Compound & Symmetry & Functional & Remark & Energy of mixing from Nb2WZn and Ta2WZn in the P4/mmm structure [meV/atom] \\
\hline
intermetallic TaNb3W2Zn2 & I4mm, no. 107 & optB88-vdW & doubtful: it includes the strain energy of another functional's geometry & 0.452 \\